Computed values

crystal & space group & case & method & remark & result \\
\hline
cubic ScNbRuRh & F-43m, No. 216 & Ru$_{\mathrm{Sc}}$ (q = 0) center, 32 atoms/cell & HSE12s & - & density of states within about 0.4 eV of the Fermi level 0.521 states/eV per atom \\
YNbAsO & P4/nmm & - & r²SCAN+rVV10 & - & density of states within about 0.4 eV of the Fermi level 0.410 states/eV per atom \\
orthorhombic Fe$_2$AgS$_3$ & Cmce, No. 64 & N$_{\mathrm{S}}$ center (4-fold site), 1/12 substitution & DFT-HSE06 & - & density of states within about 0.4 eV of the Fermi level 0.247 states/eV per atom \\
rhombohedral In$_7$AsSb$_6$ & R3m, No. 160 & V$_{\mathrm{In}}$ (q = 0) center (site 7 of 7), 42 atoms/cell & WC & - & density of states within about 0.4 eV of the Fermi level 0.243 states/eV per atom \\
MgPd7Te2 & Fmmm & Br substituting for Te, 1 in 6 & GAM & - & density of states within about 0.4 eV of the Fermi level 0.486 states/eV per atom \\
Sn5Ge5Si2 & Pm & Bi substituting for Ge (next to 1 Ge and 3 Sn), 1 in 10 & DFT-PBEsol & - & density of states within about 0.4 eV of the Fermi level 0.175 states/eV per atom \\
Ba2Pd6GaAs & R-3m & neutral Ga interstitial, 30-atom cell & DFT-r2SCAN & doubtful: the average over energy may be far from the value at the Fermi level itself, and can even change the other way & density of states within about 0.4 eV of the Fermi level 0.309 states/eV per atom \\
tetragonal Ta$_8$Pb & I4/mmm, No. 139 & - & AM05 & - & density of states within about 0.4 eV of the Fermi level 0.968 states/eV per atom \\
rhombohedral Zr$_3$VSe$_8$ & R-3m, No. 166 & - & rVV10 & - & density of states within about 0.4 eV of the Fermi level 0.407 states/eV per atom; spin polarisation near the Fermi level 64.85 %; largest spin moment on one atom 1.264 μB \\
rhombohedral Ni$_3$InSnS$_2$ & R-3m, No. 166 & V$_{\mathrm{In}}$ (q = 0) center, 28 atoms/cell & DFT-PBEsol & - & density of states within about 0.4 eV of the Fermi level 0.480 states/eV per atom \\
CuO & P42/mmc & P substituting for O, 5% P & MS-B86bl & - & density of states within about 0.4 eV of the Fermi level 0.504 states/eV per atom \\
orthorhombic Ir$_5$Al & Cmmm, No. 65 & - & DFT-HSE06 & - & density of states within about 0.4 eV of the Fermi level 0.604 states/eV per atom \\
Ag4Cu3 & R-3m & neutral Cu vacancy (next to 3 Ag and 9 Cu), 28-atom cell & DFT-PBEsol & - & density of states within about 0.4 eV of the Fermi level 0.283 states/eV per atom \\
trigonal MgYAlGe$_2$ & P3m1, No. 156 & Li$_{\mathrm{Mg}}$ center, 25% Li substitution & HSE12 & - & density of states within about 0.4 eV of the Fermi level 0.149 states/eV per atom \\
orthorhombic TaIr & Pmma, No. 51 & W$_{\mathrm{Ir}}$ center (site 1 of 2), 8.33% W substitution & HISS & - & density of states within about 0.4 eV of the Fermi level 0.522 states/eV per atom \\
orthorhombic Co$_4$Al$_3$Ge & Pmmm, No. 47 & Ge$_{\mathrm{Al}}$ (q = 0) center (next to 6 Al and 8 Co), 32 atoms/cell & DFT-HSE06 & - & density of states within about 0.4 eV of the Fermi level 0.265 states/eV per atom; spin polarisation near the Fermi level 3.76 %; net spin moment of the cell 11.22 μB; largest spin moment on one atom 0.939 μB \\
tetragonal Ca$_2$Pd$_3$AgSb$_4$ & P-4m2, No. 115 & V$_{\mathrm{Sb}}$ (q = 0) center (site 1 of 3), 30 atoms/cell & DFT-r2SCAN & - & density of states within about 0.4 eV of the Fermi level 0.411 states/eV per atom \\
Ti3VC2N2 & P4/mmm & Nb substituting for V, 1 in 4 & SG4 & - & density of states within about 0.4 eV of the Fermi level 0.414 states/eV per atom \\
TiMo2RuN4 & P-3m1 & B substituting for N (next to 3 Mo and 3 Ru), 1 in 16 & r²SCAN+rVV10 & - & density of states within about 0.4 eV of the Fermi level 0.542 states/eV per atom \\
orthorhombic La$_2$Zn$_4$SnGe$_3$ & C222, No. 21 & - & DFT-HSE06 & - & density of states within about 0.4 eV of the Fermi level 0.308 states/eV per atom \\
orthorhombic VPt$_5$Ni$_6$ & Immm, No. 71 & - & MGGAC & - & density of states within about 0.4 eV of the Fermi level 1.187 states/eV per atom \\
cubic Sn$_3$Ge$_5$ & P-43m, No. 215 & C$_{\mathrm{Sn}}$ center, 8.33% C substitution & DFT-PBEsol & - & density of states within about 0.4 eV of the Fermi level 0.109 states/eV per atom \\
monoclinic Mg$_3$Ni$_8$Sn & Cm, No. 8 & - & DFT-HSE06 & - & density of states within about 0.4 eV of the Fermi level 0.588 states/eV per atom \\
monoclinic Fe$_2$CoGaC & P2/m, No. 10 & Zn$_{\mathrm{Ga}}$ center, 1/6 substitution & r²SCAN+rVV10 & - & density of states within about 0.4 eV of the Fermi level 0.591 states/eV per atom; spin polarisation near the Fermi level -40.30 %; net spin moment of the cell 31.67 μB; largest spin moment on one atom 2.185 μB \\